[HSE06-D3(BJ)//r2SCAN+rVV10 with a ωB97M-V cluster correction] otherwise H-covered Si(001)-2×1 with rebonded SB steps, reaction BH3(g) → BH2* + H* (dissociative adsorption) at the two atoms of the upper terrace's last dimer (bare Si and bare Si), 4.73 nm² cell (remark: r2SCAN+rVV10 missed its lab check on barriers): activation barrier (from the adsorbed state) = 0.01 eV, transition-state energy (relative to the separated reactants) = -2.10 eV, reverse barrier = 0.05 eV
[HSE06-D3(BJ)//r2SCAN+rVV10] α-cristobalite SiO2(101) with 4.9 OCH3 per nm², reaction OMe* + SiMe3(NMe2) → NMe2* + SiMe3(OMe) (SiMe3(NMe2) = (dimethylamino)trimethylsilane), 1.63 nm² cell (remark: r2SCAN+rVV10 missed its lab check on barriers; a lower, reacted state exists): activation barrier (from the adsorbed state) = 1.91 eV